Within HISS, an O vacancy near the interface of amorphous Al2O3 on monolayer WSe2 (2.1 Å into the amorphous Al2O3 from interface 2, at a site bonded to 3 Al) (remark: one site in one model; a metastable level in HSE06; not converged with the cell's size; a lower structure may be missing; the same calculation in HSE06 missed its lab check) is found to have an E(+2/+1) − Ev, 1L-WSe2 of 0.80 eV. Within optB88-vdW on rev-vdW-DF2 geometries, an ordered monolayer of the thiol C6H5F9S (R-SH → RS* + ½ H2, R = 1H,1H,2H,2H-perfluorohexyl) on bare Rh(111) surface (2.3 molecules per nm², 1 per cell) (remark: not checked against measurements; noisy by about 0.05 eV) is found to have a bare-substrate work function of 5.46 eV. Within PBEsol on HSE06 geometries, an N dangling bond (backed by three Ga) with O in place of the N (charge 0; 1.2 Å into the GaN from the interface at the N face (000-1) of GaN; nearest its centre are O at 0.0 Å, Ga at 1.9 Å and Ga at 1.9 Å) in a stack of Al2O3 on (0001) GaN (remark: atoms' shifts narrowly missed their lab check; one small model of the interface; the glass has partly ordered) is found to have a defect-induced Ga 2p core-level binding energy shift (initial-state approximation, mean of 3 atoms at 1.9 Å from the defect centre) of 0.07 eV, a defect-induced N 1s core-level binding energy shift (initial-state approximation, mean of 3 atoms at 3.0 Å from the defect centre) of -0.02 eV, an initial-state Ga 2p binding energy shift due to the defect, for a single atom 3.0 Å from the defect centre of 0.00 eV, a defect-induced N 1s core-level binding energy shift (initial-state approximation, mean of 6 atoms at 3.2 Å from the defect centre) of 0.08 eV, an initial-state O 1s binding energy shift due to the defect, for a single atom 3.3 Å from the defect centre of -0.12 eV and an initial-state O 1s binding energy shift due to the defect, for a single atom 3.4 Å from the defect centre of -0.13 eV. The Sc–Zr complex (Sc(Al)–Zr(Al)) in wurtzite aluminum nitride (space group P63mc) (charge -1, spin 1, about Cs symmetry, nucleus: Al with 4 N at 1.83 to 1.90 Å, 3.24 Å from the atom with the most spin, mean of 2 alike) was studied in DD-PBE0 on HSE06 geometries (remark: the isotropic part lacks core polarization), where its ²⁷Al isotropic hyperfine coupling constant equals 11.8 MHz and its ²⁷Al anisotropic hyperfine constant b (A∥ = a + 2b) equals 0.75 MHz. Within r2SCAN+rVV10, the band of the skeletal bend at CH bonded to two C and Hf (the lower in wavenumber of 2 such; 4 modes per cell) at the reacting site before the step O-Hf(C5H5)2Cl* + H2O → O-Hf(C5H5)2(OH)* + HCl (earlier: HfCp2Cl2 binds at O-H and loses Cl as HCl) on α-cristobalite SiO2(101) surface with 4.9 single silanol groups per nm² (1.6 nm² cell) (remark: not checked against measurements) is found to have an absolute IR intensity A per cell (E-field perpendicular to the surface) of 0.7 km/mol. A surface Hf atom (bonded to 6 O; 0.8 Å below the adsorbate-free surface's top heavy atom) beside intact adsorbed BF3 on bare m-HfO2(001) surface (coverage 0.95 per nm²) was studied in r2SCAN ΔSCF on r2SCAN+rVV10 geometries (remark: its lab check passed, but had no case like this; the surface is metastable, as it has a lower form; partly dissociated, with a bond stretched by over 18%; its calibration, in a metal, may not carry over; at best metastable, as a reacted form is lower; a bond of the surface opens; less sure for a transition metal in a compound), where its Hf 4f7/2 binding energy (referenced to the vacuum level of the adsorbate-free surface, calibrated to one measured line) equals 22.19 eV. the aqueous conversion of [Fe(C5H11NO2S)(OH)(H2O)4]²⁺ (octahedral, sextet, ligand bound by 1 carboxyl O, protonated at amine N) to [Fe(C5H11NO2S)(OH)(H2O)3]²⁺ (octahedral, sextet, ligand bound by 1 carboxyl O and 1 thioether S, protonated at amine N) (balanced by liquid water; ligand, in any protonation state: L-methioninate) was studied in PBE0-D3(BJ)/SMD//B3LYP-D4 with no outer waters (remark: not checked against measurements), where its standard Gibbs free energy change at 25 °C equals -1.8 kJ/mol. Within PBE0-D3(BJ)/SMD//B3LYP-D4 with 12 explicit outer waters, [CeF4(H2O)4] = [CeF4(OH)(H2O)2]⁻ + H2O + H⁺ in water (remark: the same calculation in ωB97M-V/SMD missed its lab check; the method's mean absolute error on like measurements is 2.2 log units) is found to have an acid dissociation exponent at 25 °C of 4.0.